Calculated properties

HSE06 ΔSCF on r²SCAN geometries gives the Ge-O pair (Ge_Si–Oᵢ) in quartz (SiO₂) (P3₂21) (charge 0, atom: Ge with 4 O at 1.73 to 1.77 Å, part of the defect) (remark: such values missed their lab check) a Ge 2p core-level binding energy shift relative to substitutional Ge on the Si site in charge state 0 of -0.03 eV. HSE06 on r²SCAN geometries predicts that the 24 Zn atoms in amorphous InGaZnO4 of low density (5.24 g/cm³) (defect-free, quenched sample 8) (remark: such values missed their lab check; a learned potential made the glass) has a mean absolute C_Q(⁶⁷Zn) (all sites) of 26.7 MHz and an average absolute ⁶⁷Zn NQCC (C_Q) across the 22 sites bonded to 4 O atoms of 24.1 MHz.